Computed values

Crystal  Space group  Method  Rigidity modulus [GPa]  Young's modulus of elasticity [GPa]
hexagonal Ta₅Si₃N  P6₃/mcm, no. 193  DFT-r2SCAN  133  337
tetragonal Fe₃Co₄Ga  P4/mmm, no. 123  DFT-r2SCAN  115  291
NiPtSn4  P4/mmm  DFT-r2SCAN  31  85
orthorhombic Mn₃Os₁₃  Amm2, no. 38  DFT-r2SCAN  208  514
orthorhombic Hg₂CdSeS₂  Cmc2₁, no. 36  DFT-r2SCAN  15  41
monoclinic Sc₅Sb₂  C2/c, no. 15  r2SCAN+rVV10  28  74
rhombohedral AgZnAl₂  R3̄m, no. 166  DFT-r2SCAN  41  106
NaTl-type LiZn  -  DFT-r2SCAN  30  74